Computed values

[r2SCAN+rVV10] B3 V2 in Cmcm: weighted surface energy of the Wulff shape = 3.28 J/m2, Wulff shape flatness = 1.061, elongation of the equilibrium morphology = 1.06, degree of sphericity of the equilibrium crystal habit = 0.91, ΔEf (5 nm particle) = -0.639 eV atom⁻¹
[r²SCAN] Lu2 O5 Zr1 in P-1, face: (0 1 -3): weighted surface energy of the Wulff shape = 1.098 J/m2, fractional area of the dominant set of symmetry-equivalent faces on the Wulff polyhedron = 30 %, Wulff shape flatness = 1.1, elongation of the equilibrium morphology = 1.08, degree of sphericity of the equilibrium crystal habit = 0.85, ΔEf (5 nm particle) = -3.691 eV atom⁻¹
[r2SCAN+rVV10] Hf1 N4 Zr4 in C2/m: weighted surface energy of the Wulff shape = 1.93 J/m2, fractional area of the dominant set of symmetry-equivalent faces on the Wulff polyhedron = 54 %, Wulff shape flatness = 1.03, elongation of the equilibrium morphology = 1.01, degree of sphericity of the equilibrium crystal habit = 0.85, ΔEf (5 nm particle) = -1.589 eV atom⁻¹
[PBEsol] WC-type VN, face: (0 0 1): weighted surface energy of the Wulff shape = 3.44 J/m2, Wulff shape flatness = 1, elongation of the equilibrium morphology = 1.1, degree of sphericity of the equilibrium crystal habit = 0.96, ΔEf (5 nm particle) = -1.152 eV atom⁻¹, area fraction of {001} facets in the Wulff shape = 1.4 %
[r²SCAN] Co8 Fe1 Hf3 in R-3m: weighted surface energy of the Wulff shape = 2.44 J/m2, fractional area of the dominant set of symmetry-equivalent faces on the Wulff polyhedron = 29 %, Wulff shape flatness = 1, elongation of the equilibrium morphology = 1.02, degree of sphericity of the equilibrium crystal habit = 0.98, ΔEf (5 nm particle) = 0.045 eV atom⁻¹
[r2SCAN+rVV10] Sn2 Y1 Zn1 in P4/nmm, face: (0 0 1): weighted surface energy of the Wulff shape = 1.01 J/m2, fractional area of the dominant set of symmetry-equivalent faces on the Wulff polyhedron = 35 %, Wulff shape flatness = 1, elongation of the equilibrium morphology = 1.05, degree of sphericity of the equilibrium crystal habit = 0.95, ΔEf (5 nm particle) = -0.337 eV atom⁻¹
[r2SCAN+rVV10] Ge1 Sc3 Te2 in P-3m1: weighted surface energy of the Wulff shape = 0.75 J/m2, fractional area of the dominant set of symmetry-equivalent faces on the Wulff polyhedron = 93 %, Wulff shape flatness = 1.014, elongation of the equilibrium morphology = 1, degree of sphericity of the equilibrium crystal habit = 0.82, ΔEf (5 nm particle) = -1.083 eV atom⁻¹
[r²SCAN] In1 Ir1 O4 in P2/c: weighted surface energy of the Wulff shape = 1.15 J/m2, fractional area of the dominant set of symmetry-equivalent faces on the Wulff polyhedron = 31 %, Wulff shape flatness = 1.19, elongation of the equilibrium morphology = 1.26, degree of sphericity of the equilibrium crystal habit = 0.91, ΔEf (5 nm particle) = -1.056 eV atom⁻¹